Computed values

1. a-Ga-Zn-O (cation ratio Ga:Zn = 1:5), Zn atom (bonded to 4 O; 3.51 Å from the defect) at interstitial H (charge -1; as a hydroxyl; nearest metals Zn at 2.3 Å, Zn at 2.3 Å, Ga at 2.4 Å, Zn at 2.4 Å and Zn at 2.6 Å): r²SCAN (remark: such values missed their lab check; a learned potential made the glass; it may ionize in a larger cell; metals trap two of the electrons, and in HSE06 such forms are almost never as stable as charge +1) ⁶⁷Zn quadrupolar coupling constant C_Q 16.2 MHz, asymmetry parameter of the nuclear quadrupole interaction 0.19